Computed values

compound	symmetry	case	method	result
Tl₂HgSe₂ (010)	Pbam	11.4 Å film	r²SCAN	IP 5.31 eV
Ba₄O₃	R3̄m	K_Ba (3-fold site), 1 in 16	r²SCAN	lattice parameter a 3.940 Å; lattice parameter c 40.99 Å; mean distance between the dopant and its 3 nearest neighbours 2.841 Å; ΔV_atom/V_atom 0.050 %
TiSi₂C₃	Cm	neutral V_C (site 4 of 6), 48-atom cell	HSE	computed maximum gap around the Fermi energy 1.037 eV; computed HOMO-LUMO energy gap ΔEHL 1.037 eV; net spin magnetization integrated over the cell 2 μ_B; largest local spin magnetic moment μ_spin 0.449 μ_B
Sr2Cu3S4O	Imm2	-	LDA	ΔHf -1.18 eV per atom